First-principles data

According to DFT-r2SCAN, C15 ZrCo₂(110) (a half layer of Co termination above ZrCo) has a sphere-integrated magnetic moment of the topmost cobalt atoms of 1.77 Bohr magnetons and a sphere-integrated magnetic moment of the topmost zirconium atoms of 0.36 Bohr magnetons.
According to DFT-r2SCAN, the (001) surface of Na2Gd2Ti3O10 in I4/mmm (ending in Na over O) has a sphere-integrated magnetic moment of the topmost gadolinium atoms of 6.91 Bohr magnetons.
At the r²SCAN+rVV10 level, Ce₃Al₂I₂(001) in C2/m (I termination above I and Ce) shows a sphere-integrated magnetic moment of the topmost cerium atoms of 1.15 Bohr magnetons.
According to DFT-r2SCAN, the (001) surface of NpPt in Cmcm (ending in NpPt over NpPt) has a sphere-integrated magnetic moment of the topmost neptunium atoms of 3.73 Bohr magnetons.
At the r²SCAN+U level, SrTi₄O₈(011) in P1̄ (a half layer of O termination above a half layer of O and Ti) shows a sphere-integrated magnetic moment of the topmost titanium atoms of 0.00 Bohr magnetons.
At the DFT-r2SCAN level, CoPd(021) in Cmcm (Co termination above Pd) shows a sphere-integrated magnetic moment of the topmost cobalt atoms of 2.17 Bohr magnetons and a sphere-integrated magnetic moment of the topmost palladium atoms of 0.31 Bohr magnetons.
According to r²SCAN+U+rVV10, K₂Co(CO₃)₂·4H₂O(102̄) in P2₁/c (H termination above K) has a sphere-integrated magnetic moment of the topmost cobalt atoms of 2.62 Bohr magnetons.
According to r²SCAN+U+rVV10, CrOBr(001) in Pmmn (Br termination above Cr) has a sphere-integrated magnetic moment of the topmost chromium atoms of 2.47 Bohr magnetons.
According to DFT-r2SCAN, Zr₃Fe₂Si₃(021) in Cmcm (ZrFe termination above Si) has a sphere-integrated magnetic moment of the topmost iron atoms of 2.63 Bohr magnetons.
At the DFT-r2SCAN level, Mn₅GaSe₈(110) in F4̄3m (MnSe (out of MnSe₂) termination above Se (out of MnSe₂) and Mn₃GaSe₄) shows a sphere-integrated magnetic moment of the topmost manganese atoms of 3.60 Bohr magnetons.
At the r²SCAN+rVV10 level, C₂H₈Cl₂CuN₄(001) in C2/c (NCl termination above Cu) shows a sphere-integrated magnetic moment of the topmost copper atoms of 0.48 Bohr magnetons.
According to r²SCAN+rVV10, Rb₃Cu₂Cl₇(110) in Ccce (Cl (out of RbCl₂) termination above RbCl (out of RbCl₂) and Cl) has a sphere-integrated magnetic moment of the topmost copper atoms of 0.51 Bohr magnetons.